* Hf4Ta2Al3C3 (space group C2/c, no. 15), neutral aluminum antisite on the tantalum site, 24-site supercell: DFT-HSE06 electronic density of states near the Fermi level (within about 0.4 eV) 0.278 states/eV per atom
* In2AlBSb4 (space group P1), neutral In vacancy (site 1 of 2), 32-atom cell: N12 electronic density of states near the Fermi level (within about 0.4 eV) 0.265 states/eV per atom
* HfTi2C3 (space group I4/mmm, no. 139), neutral carbon monovacancy (next to 4 Hf and 2 Ti), 30-site supercell: DFT-HSE06 electronic density of states near the Fermi level (within about 0.4 eV) 0.135 states/eV per atom
* MnAu7In2Sb2 (space group I4/mmm, no. 139), neutral antimony antisite on the indium site, 24-site supercell: WC (remark: not the ground state) electronic density of states near the Fermi level (within about 0.4 eV) 0.429 states/eV per atom, spin polarization near E_F -13.65 %, total magnetic moment per cell 9.037 Bohr magnetons, highest spin moment of any atom 4.323 Bohr magnetons
* Fe2Pd5 (space group P-1, no. 2), manganese atom occupying an iron lattice site, 1 of 8 replaced: DFT-r2SCAN electronic density of states near the Fermi level (within about 0.4 eV) 0.622 states/eV per atom, spin polarization near E_F -57.62 %, total magnetic moment per cell 33.82 Bohr magnetons, highest spin moment of any atom 4.183 Bohr magnetons
* Mo3Ru5 (space group P-6m2), Fe substituting for Mo (site 2 of 2), 8.33% Fe: AM05 electronic density of states near the Fermi level (within about 0.4 eV) 0.959 states/eV per atom
* SrRh2SiGe (space group I4mm, no. 107), arsenic atom occupying a germanium lattice site, 1 of 5 replaced: DFT-r2SCAN electronic density of states near the Fermi level (within about 0.4 eV) 0.339 states/eV per atom
* Sc3SiSe2 (space group C2/c, no. 15), neutral hydrogen in an interstitial position, 36-site supercell: DFT-r2SCAN electronic density of states near the Fermi level (within about 0.4 eV) 0.323 states/eV per atom
* Zr4Co7Ge6 (space group Im-3m), neutral Ge-on-Co antisite (6-fold site), 34-atom cell: MS0 electronic density of states near the Fermi level (within about 0.4 eV) 0.686 states/eV per atom
* Ti4TaAl5 (space group P2/m, no. 10): DFT-PBEsol electronic density of states near the Fermi level (within about 0.4 eV) 0.792 states/eV per atom
* V4CoRu3 (space group Im-3m, no. 229): HSEsol electronic density of states near the Fermi level (within about 0.4 eV) 0.534 states/eV per atom, spin polarization near E_F 65.25 %, polycrystalline shear modulus in the Voigt-Reuss-Hill approximation 126.2 GPa, E_VRH 323.4 GPa, highest spin moment of any atom 1.742 Bohr magnetons, Hill-averaged Poisson ratio 0.282
* Zr3AlC2 MAX phase (space group P63/mmc), O substituting for C, 6.25% O: DFT-r2SCAN electronic density of states near the Fermi level (within about 0.4 eV) 0.274 states/eV per atom
* Y2Zn3Ge (space group Fmmm, no. 69): DFT-r2SCAN electronic density of states near the Fermi level (within about 0.4 eV) 0.488 states/eV per atom
* FeB-type zirconium monogermanide, tantalum atom occupying a zirconium lattice site, 1 of 16 replaced: DFT-HSE06 (remark: doubtful: the average over energy may be far from the value at the Fermi level itself, and can even change the other way) electronic density of states near the Fermi level (within about 0.4 eV) 0.241 states/eV per atom
* Ca2CuO3 (dicalcium cuprate) (space group Immm, no. 71), platinum atom occupying a copper lattice site, 11.1% Pt-doped: DFT-PBEsol electronic density of states near the Fermi level (within about 0.4 eV) 0.114 states/eV per atom
* Zr5TaSb2 (space group C2/c, no. 15), neutral tantalum antisite on the zirconium site (6-fold site), 32-site supercell: r2SCAN+SOC electronic density of states near the Fermi level (within about 0.4 eV) 0.760 states/eV per atom